Computed values

| Compound | Space group | Method | Result |
|---|---|---|---|
| C₁₄H₁₄Cl₂N₂OZn | No. 2 | r2SCAN+rVV10 | main component V_zz of the EFG tensor at Zn 4.46 ×10²¹ V/m²; η_Q(Zn) 0.89; absolute value of eQV_zz/h at the zinc nucleus 13.1 MHz; frequency of the uppermost Zn NQR line 3.54 MHz; main component V_zz of the EFG tensor at O 16.4 ×10²¹ V/m²; η_Q(O) 0.60 |
| Nd₃Si₂O₈Cl | No. 62 | r²SCAN | electron band mass 1.10 m_0 |
| PtScSi | No. 62 | r²SCAN | main component V_zz of the EFG tensor at Sc 0.17 ×10²¹ V/m²; η_Q(Sc) 0.97; absolute value of eQV_zz/h at the scandium nucleus 0.917 MHz; frequency of the uppermost Sc NQR line 0.177 MHz; main component V_zz of the EFG tensor at Si 2.59 ×10²¹ V/m²; η_Q(Si) 0.24 |
| ordered Sr₀.₂₅Ca₀.₇₅Pt | No. 123 | r²SCAN | D(E_F) with spin-orbit interaction 0.24 per eV per atom |